Compound  Space group  System  Functional  Remark  Result
orthorhombic CaTeO₄  #60  absolute temperature 300 K  r²SCAN  -  a-axis lattice thermal conductivity 4.9 W/(m K); lattice thermal conductivity κ_l in the b direction 4.2 W/(m K); LTC along the c-axis 7.7 W/(m K)
ZnGeF6  R-3  electrons  HSE06+SOC  -  (S²σ/τ)_max at room temperature 3.1 ×10¹⁰ W/(m K² s); (S²σ/τ)_max at T = 600 K 8.5 ×10¹⁰ W/(m K² s); (S²σ/τ)_max at T = 900 K 15 ×10¹⁰ W/(m K² s)
triclinic Na₄CoO₄  #2  -  HSE06  -  ε_inf 3.04; index of refraction (n) 1.74; birefringence magnitude 0.033; below-gap reflectance 0.073; electronic polarizability 11.7 Å³ per formula unit
tetragonal RhSnSbO₆  #102  -  r²SCAN  -  maximum longitudinal piezoelectric coefficient e_33* 0.08 C m⁻²; maximum d_33 over all directions 0.3 pC/N; largest shear piezoelectric strain coefficient 0.4 pC/N; unsigned hydrostatic piezo coefficient d_h 0.1 pC/N; highest longitudinal piezoelectric coefficient g 2.7 mV m/N; max. coupling kt² 0.0 %
orthorhombic BaAgAuSe₂  #67  -  r²SCAN+SOC  The undoped crystal's own electrons and holes change the coefficient by 10 μV/K or more up to 10¹⁸ per cm³ at 900 K, and the second set's often at heavier doping and lower temperature too. Those values hang on the gap, and on giving electrons and holes the same relaxation time. r2SCAN usually makes a gap too narrow. HSE06 gives these bands a gap of 1.26 eV  Seebeck coefficient at zero doping and T = 600 K -58 μV K⁻¹; Seebeck coefficient at zero doping and T = 900 K -65 μV K⁻¹
triclinic CrV₃Se₆  #2  absolute temperature 300 K  r²SCAN  -  a-axis lattice thermal conductivity 2.0 W/(m K); lattice thermal conductivity κ_l in the b direction 1.9 W/(m K); LTC along the c-axis 1.8 W/(m K)
tetragonal Fe₅Si₂B  #140  -  r²SCAN  has imaginary modes  maximum imaginary frequency in the phonon spectrum (given as negative) -133 cm^-1; maximum phonon frequency 505 cm^-1
orthorhombic Cs₂AgNbS₄  #70  -  r²SCAN+rVV10  -  formation energy relative to the convex hull 0.0 meV per atom; energy of cohesion 4.21 eV atom⁻¹; mass per unit volume 3.89 g/cm^3
monoclinic Ga2S3  Cc  holes  HSE06+SOC  -  (S²σ/τ)_max at room temperature 13 ×10¹⁰ W/(m K² s); (S²σ/τ)_max at T = 600 K 22 ×10¹⁰ W/(m K² s); (S²σ/τ)_max at T = 900 K 27 ×10¹⁰ W/(m K² s)
BaZnB2O5  C2  -  r²SCAN  -  average Ba vibrational frequency ω_av 98 cm^-1; average Zn vibrational frequency ω_av 186 cm^-1; average B vibrational frequency ω_av 899 cm^-1; average O vibrational frequency ω_av 494 cm^-1
Na2SiO3  Cmc21  -  r²SCAN  -  maximum phonon frequency 1108 cm^-1; frequency of the highest longitudinal optical (LO) mode at the Γ point 1108 cm^-1; mean vibrational frequency 408 cm^-1; Debye temperature θ_D from the average phonon frequency 782 K; width of the widest forbidden frequency range between phonon bands 150 cm^-1; zero-point energy (ZPE) 75.8 meV per atom
monoclinic SrCoN₃  #12  -  r²SCAN  -  distance between nearest nitrogen atoms 1.16 Å; nearest-neighbour bond length d(Co–N) 1.69 Å; nearest-neighbour bond length d(Sr–N) 2.57 Å
orthorhombic HfAu₃  #59  -  r²SCAN  -  vibrational free energy F_vib at T = 50 K 16 meV per atom; vibrational free energy F_vib at T = 100 K 9 meV per atom; vibrational free energy F_vib at T = 200 K -21 meV per atom; vibrational free energy F_vib at T = 298 K -64 meV per atom; vibrational free energy F_vib at T = 600 K -237 meV per atom; vibrational free energy F_vib at T = 1000 K -528 meV per atom
monoclinic Bi₂Ge₂O₇  #12  holes  HSE06+SOC  -  Seebeck coefficient at 600 K and a carrier concentration of 1e+18 cm⁻³ 665 μV K⁻¹; Seebeck coefficient at 600 K and a carrier concentration of 1e+19 cm⁻³ 467 μV K⁻¹; Seebeck coefficient at 600 K and a carrier concentration of 1e+20 cm⁻³ 272 μV K⁻¹; Seebeck coefficient at 600 K and a carrier concentration of 1e+21 cm⁻³ 105 μV K⁻¹
orthorhombic Ce₄O₄S₃  #55  absolute temperature 600 K  r²SCAN  -  median free path of the heat carriers 8.7 nm; median group velocity of heat-carrying phonons 2.3 km s⁻¹; median phonon scattering time for heat-carrying modes 3.7 ps
TlCu(CO3)(OH)  P63/m  -  r²SCAN+rVV10  without LO-TO splitting  highest optical phonon frequency at Γ 3767 cm^-1